Relaxed structures from a DFT study of the aqueous cleavage of the Si-H bond of Si(OSiH3)(SiH3)2-H (a cluster model of silicon's native oxide) by acid hydrolysis with H3O⁺; 3 further explicit waters

They can include metastable forms and fragments. Learned potentials proposed many of the starting structures.

The reactants' complex (19 H, 5 O and 4 Si atoms, charge +1, singlet), relaxed in B3LYP-D4 in a continuum of water:
28
pbc="F F F"
Si 1.518 3.142 -0.88
O 0.525 1.925 -0.307
Si -1.131 1.868 0.03
Si -1.412 1.812 2.363
Si -2.065 0 -1.05
H -1.727 3.116 -0.522
O 0.683 -1.908 1.765
O -0.105 -3.629 -0.249
O 1.817 -0.402 0.077
O 1.266 -1.89 -1.896
H 1.494 4.282 0.065
H 2.876 2.565 -0.976
H 1.035 3.58 -2.21
H -2.861 1.859 2.689
H -0.728 2.968 3
H -0.838 0.555 2.912
H -3.545 0.089 -0.94
H -1.681 -0.02 -2.485
H -1.612 -1.258 -0.406
H -0.081 -1.496 2.199
H 1.351 -0.944 0.834
H 1.648 -0.962 -0.783
H 0.31 -2.581 1.145
H -1.059 -3.651 -0.431
H 1.341 0.466 -0.03
H 0.785 -2.611 -1.419
H 2.033 -2.313 -2.312
H 0.163 -4.56 -0.182

The products' complex (19 H, 5 O and 4 Si atoms, charge +1, singlet), relaxed in B3LYP-D4 in a continuum of water:
28
pbc="F F F"
Si 1.903 2.223 0.35
O 0.775 1.078 -0.094
Si 0.718 -0.481 -0.678
Si 2.833 -1.108 -1.516
Si -1.022 -0.626 -2.252
H 2.861 -0.66 2.143
O -2.305 -1.942 1.278
O -1.801 2.091 0.503
O -3.4 0.294 1.276
O 0.275 -1.501 0.567
H 1.74 2.508 1.792
H 1.654 3.446 -0.445
H 3.257 1.692 0.074
H 3.324 -0.095 -2.487
H 3.826 -1.257 -0.42
H 2.687 -2.412 -2.214
H -0.725 0.292 -3.382
H -1.108 -2.017 -2.769
H -2.324 -0.248 -1.647
H -2.693 -2.521 0.602
H -1.352 -1.837 1.028
H 0.899 -1.643 1.298
H -0.915 1.728 0.289
H -2.116 2.501 -0.319
H -2.73 1.027 0.955
H -2.929 -0.662 1.271
H -3.661 0.503 2.19
H 2.33 -0.372 2.606

The products' complex (19 H, 5 O and 4 Si atoms, charge +1, singlet), relaxed in B3LYP-D4 in a continuum of water:
28
pbc="F F F"
Si -0.53 -1.128 2.429
O 0.01 -0.335 1.084
Si -0.013 -0.104 -0.533
Si 2.069 0.711 -1.257
Si -0.87 -1.991 -1.65
H 2.094 -2.736 0.587
O -1.135 1.158 -0.849
O -0.586 3.583 -0.714
O -3.589 0.757 -0.879
O 3.388 -0.238 2.138
H -1.016 -2.475 2.043
H 0.597 -1.242 3.38
H -1.633 -0.349 3.037
H 2.467 1.893 -0.452
H 1.962 1.097 -2.688
H 3.08 -0.364 -1.112
H -2.194 -2.36 -1.089
H -1.009 -1.684 -3.096
H 0.074 -3.123 -1.473
H -4.004 1.091 -1.692
H -0.89 2.187 -0.787
H -2.185 1.016 -0.863
H 0.008 3.856 -1.433
H -0.11 3.797 0.106
H -4.043 1.213 -0.15
H 2.844 -0.169 2.937
H 3.047 -1.028 1.691
H 2.167 -3.033 1.285

An intermediate (19 H, 5 O and 4 Si atoms, charge +1, singlet), relaxed in B3LYP-D4 in a continuum of water:
28
pbc="F F F"
Si -2.826 0.951 -1.768
O -1.624 0.669 -0.7
Si -0.02 0.01 -0.688
Si -0.429 -2.128 -1.568
Si 1.081 1.591 -2.029
H 1.457 -0.549 -0.37
O 3.179 -1.201 1.027
O 1.763 -0.386 2.974
O -2.066 1.164 2.439
O -0.086 0.252 1.093
H -3.267 2.366 -1.666
H -3.989 0.071 -1.481
H -2.381 0.696 -3.165
H 0.683 -2.502 -2.486
H -1.712 -2.284 -2.314
H -0.443 -3.136 -0.467
H 1.856 2.533 -1.169
H 0.203 2.423 -2.901
H 2.067 0.893 -2.903
H 2.46 -0.953 0.316
H 3.292 -2.172 1.007
H 2.722 -0.945 1.914
H 2.109 0.364 3.488
H 1.444 -1.033 3.625
H -2.328 2.052 2.146
H -2.863 0.621 2.329
H 0.627 0.011 1.741
H -0.91 0.622 1.579
